Calculated properties

| compound | system | method | remark | parent-crystal ΔE vs. bulk monoclinic (P21/c) [meV per cation] |
|---|---|---|---|---|
| free-standing (111) slab of nonpolar orthorhombic (Pbcn) Hf0.5Zr0.5O2 with 8 cation layers | indices in the a, b, c = 4.9, 5.7, 5.2 Å setting, Hf/Zr alternating plane by plane, adsorbate-free | one-shot HSE06 on r²SCAN+rVV10 orbitals and geometries | not checked against measurements | 82.2 |